First-principles data

Q: What does DFT-LDA give for a neutral S interstitial in TaW3S2Se6 [P-6m2] (48-atom cell, from the pure elements) (remark: doubtful: it includes the strain energy of another functional's geometry)?
A: The formation energy E_f is 1.0 eV.

Task: estimate the PET-OMat-S (machine-learned potential) result for neutral Ag_{Al} (site 3 of 3) in Y2AgAl8 [P4/mmm] (33-atom cell, from the pure elements).
Answer: formation energy E_f -0.1 eV

Q: What does r2SCAN+rVV10 give for neutral Sn_{In} in In2SnMoO8 [Cmmm] (24-atom cell, from the pure elements) (remark: doubtful: it includes the strain energy of another functional's geometry)?
A: The formation energy E_f is -0.5 eV.

Q: What does DFT (PBEsol) give for a neutral Rh-on-Si antisite in Sr2RuRhSi2 [P-4m2] (24-atom cell, from the pure elements)?
A: The formation energy E_f is 2.5 eV.

Q: What does PET-OMat-S (machine-learned potential) give for a neutral Y vacancy (6-fold site) in Y3Zr2N4 [P-3m1] (36-atom cell, from the pure elements)?
A: The formation energy E_f is 3.9 eV.

Q: What does PET-MAD-S 1.6 (machine-learned potential) give for neutral V_{Pd} (site 2 of 3) in Ba2Pd4AuSb3 [P-4m2] (30-atom cell, from the pure elements)?
A: The formation energy E_f is 1.1 eV.

Task: estimate the r2SCAN meta-GGA result for neutral V_{Ni} (4-fold site) in Pt2Ni3B2 [C2/m] (35-atom cell, from the pure elements).
Answer: formation energy E_f 0.8 eV

Task: estimate the SevenNet-0 (machine-learned potential) result for neutral Fe_{Nb} in NbFeNiGa [I-4m2] (32-atom cell, from the pure elements) (remark: doubtful: it relaxed to a cell whose proportions differ from the given one's by over 8%).
Answer: formation energy E_f 1.0 eV

Q: What does N12 give for neutral V_{La} in LaAlGeO5 [C2/c] (32-atom cell, from the pure elements)?
A: The formation energy E_f is 12.4 eV.

Task: estimate the r2SCAN meta-GGA result for neutral V_{Mg} (site 1 of 3) in Mg3Cd3S4Te2 [Pm] (24-atom cell, from the pure elements).
Answer: formation energy E_f 5.0 eV

Q: What does DFT (PBEsol) give for neutral V_{O} (next to 2 Ge and 1 Si) in GeSiO4 [P-42_1m] (24-atom cell, from the pure elements)?
A: The formation energy E_f is 4.8 eV.

Q: What does r2SCAN+D4 give for neutral Al_{B} (site 1 of 3) in AlBAs2 [P1] (24-atom cell, from the pure elements)?
A: The formation energy E_f is -0.7 eV.